Within LAK + Boltzmann transport, hcp Ru(0001) under a thin melt-quenched SiO2 layer deposited with about 4 extra O atoms per nm² (42×10¹⁴ atoms/cm² in the layer, 2-sample average, 101 Å² lateral cell) (remark: the same calculation in r2SCAN missed its lab check; a learned potential made the layer) is found to have a complement of the specularity parameter, 1 - p (0 for specular scattering) of 0.621 and a surface-scattering contribution to the resistivity–thickness product per surface, thick-film limit of 4.46 μΩ cm nm.